thermal ALD of Pt on Pt(111) from Pt(MeCp)(CH3)3, then N2H4, doses: 10 Pa for 2 s then 100 Pa for 10 s, with 5 s purges / a mean-field microkinetic model on r²SCAN+rVV10//rev-vdW-DF2 (worse than guessing on published processes) (remark: this model missed its lab check; the model has no sink for the precursor's carbon, so any that stays limits growth; no growth of Pt; that may be false, as this functional puts deposition too far uphill) / net number of Pt atoms deposited per unit area per cycle at 200 °C: 0.00 atoms/nm²